Simulation summary

| Formula | Space group | Case | Method | Remark | Result | experiment |
|---|---|---|---|---|---|---|
| Cs2TiBr3I3 | R3m | - | r2SCAN | - | hole eff. mass (directional harmonic avg.) 0.791 m_0 | - |
| Zn3InAlO6 | R3m | -0.75% uniaxial strain along [11-20] | PBE | - | hole eff. mass (directional harmonic avg.) 1.067 m_0; E<sub>strain</sub> 0.333 meV per atom; uniaxial stress σ (positive in tension) -1.079 GPa | - |
| ordered Mg<sub>0.5</sub>Zn<sub>0.5</sub>O | P3m1 | under biaxial strain of +1.6% in the (0001) plane | r²SCAN+rVV10 | - | hole eff. mass (directional harmonic avg.) 1.030 m_0; E<sub>strain</sub> 3.571 meV per atom; average in-plane stress (tensile positive) 2.941 GPa | - |
| NaMgVO<sub>4</sub> | Cmcm | - | rev-vdW-DF2 | - | hole eff. mass (directional harmonic avg.) 2.721 m_0 | - |
| TiSi2C3 | Cmc21 | - | GLLB-SC | doubtful | hole eff. mass (directional harmonic avg.) 3.135 m_0 | - |
| MoSeTe | P-6m2 | +1.5% biaxial strain in the (0001) plane | PBEsol | doubtful: the gap is so narrow that the bands may be inverted | hole eff. mass (directional harmonic avg.) 0.844 m_0 | - |
| Pb<sub>2</sub>MoWO<sub>8</sub> | I-4 | -3% strain along the [110] axis, no transverse cell relaxation | PBE | doubtful | hole eff. mass (directional harmonic avg.) 1.322 m_0 | - |
| InY<sub>3</sub>Al<sub>2</sub>N<sub>6</sub> | P3m1 | - | rSCAN | - | hole eff. mass (directional harmonic avg.) 0.517 m_0 | - |
| half-Heusler TaFeSb | F-43m | - | PBE+U | - | hole eff. mass (directional harmonic avg.) 0.938 m_0; isotropic shear modulus μ (Hill approximation) 88.14 GPa; Young's modulus E in the Hill approximation 226.8 GPa; elastic stiffness coefficient c<sub>11</sub> 334.9 GPa; elastic stiffness coefficient c<sub>12</sub> 97.91 GPa | - |
| thenardite (Na<sub>2</sub>SO<sub>4</sub>) | - | under biaxial strain of +4.5% in the (001) plane | PBEsol | doubtful | hole eff. mass (directional harmonic avg.) 7.209 m_0 | - |
| Sn<sub>2</sub>GeSiO<sub>8</sub> | I-4 | under biaxial strain of -0.75% in the (100) plane | PBEsol+D3 | doubtful | hole eff. mass (directional harmonic avg.) 7.620 m_0 | - |
| SrPbTi<sub>2</sub>O<sub>6</sub> | Pmm2 | - | PBE+U | doubtful | hole eff. mass (directional harmonic avg.) 1.473 m_0 | - |
| zinc-blende CdTe | F-43m | at 2 GPa | LDA | - | hole eff. mass (directional harmonic avg.) 0.152 m_0 | CdTe (zincblende, F-43m) at ambient pressure: hole mass = 0.63 m_e (300 K) |
| cubic Li<sub>3</sub>Bi | - | under biaxial strain of -1.2% in the (001) plane | PBE | - | hole eff. mass (directional harmonic avg.) 0.215 m_0; E<sub>strain</sub> 0.620 meV per atom; average in-plane stress (tensile positive) -0.431 GPa | - |
| Ga<sub>6</sub>P<sub>5</sub>As | P3m1 | - | PBE | - | hole eff. mass (directional harmonic avg.) 0.218 m_0 | - |
| SnCSi<sub>2</sub>O<sub>8</sub> | C2 | under biaxial strain of -1.5% in the (001) plane | PBE | doubtful | hole eff. mass (directional harmonic avg.) 3.567 m_0 | - |